r2SCAN gives Ca2CoRu3B4 (space group P-4m2) (remark: not an altermagnet) a current spin polarization along the optimal direction of 0.00 %, a maximal altermagnetic spin-splitting energy of 0.00 eV and an avg. altermagnetic splitting ΔE_avg of 0.000 eV.
r2SCAN gives rhombohedral Sc3Co8Sn (space group R3m) (remark: not an altermagnet) a current spin polarization along the optimal direction of 0.00 %, a maximal altermagnetic spin-splitting energy of 0.00 eV and an avg. altermagnetic splitting ΔE_avg of 0.000 eV.
r2SCAN predicts that tetragonal MnNiAl2 (space group P4/mmm) (remark: not an altermagnet) has a current spin polarization along the optimal direction of 0.00 %, a maximal altermagnetic spin-splitting energy of 0.00 eV and an avg. altermagnetic splitting ΔE_avg of 0.000 eV.
r2SCAN gives hexagonal tricobalt nitride (remark: not an altermagnet) a current spin polarization along the optimal direction of 0.00 %, a maximal altermagnetic spin-splitting energy of 0.00 eV and an avg. altermagnetic splitting ΔE_avg of 0.000 eV.
r²SCAN+U gives Ni2O(SO4) (space group C2/m) (remark: not an altermagnet) a current spin polarization along the optimal direction of 0.00 %, a maximal altermagnetic spin-splitting energy of 0.00 eV and an avg. altermagnetic splitting ΔE_avg of 0.000 eV.
r²SCAN+U gives monoclinic CuV4O11 (space group Cm) (remark: not an altermagnet) a current spin polarization along the optimal direction of 0.00 %, a maximal altermagnetic spin-splitting energy of 0.00 eV and an avg. altermagnetic splitting ΔE_avg of 0.000 eV.